First-principles data

We ran r2SCAN on monoclinic Y3Rh7As4 (space group C2/m, monoclinic) and found that its B0 is 163 GPa.

We ran r2SCAN on tetragonal magnesium bismuthate (space group P42/mnm, tetragonal) and found that its B0 is 142 GPa.

When orthorhombic InSbSe (space group Pnma, orthorhombic) is calculated with r²SCAN+rVV10, the B0 is 29 GPa.

When monoclinic Y7Cu16RhO32 (space group C2, monoclinic) is calculated with r²SCAN+U, the B0 is 172 GPa.

We ran r²SCAN+rVV10 on tetragonal LiEr3In4 (space group P4/mmm, tetragonal) and found that its B0 is 61 GPa.

When Li4P2O7 (space group P-1) is calculated with r2SCAN, the B0 is 58 GPa.

When triclinic Zr3SnO8 (space group P-1, triclinic) is calculated with r2SCAN, the B0 is 197 GPa.

We ran r2SCAN on ideal β-cristobalite silica and found that its B0 is 157 GPa. In experiments on SiO2 (amorphous, fused silica), the bulk modulus is 37 GPa (298 K, adiabatic).

When monoclinic CrGe3S8F48 (space group C2/m, monoclinic) is calculated with r²SCAN+rVV10, the B0 is 18 GPa.

We ran r2SCAN on tetragonal SrNi4As2 (space group P42/mnm, tetragonal) and found that its B0 is 128 GPa.

When rhombohedral MnCo5Al4 (space group R-3m, rhombohedral) is calculated with r2SCAN, the B0 is 188 GPa.

When tetragonal TiAu2 (space group I4/mmm, tetragonal) (without spin polarization) is calculated with r2SCAN, the B0 is 169 GPa.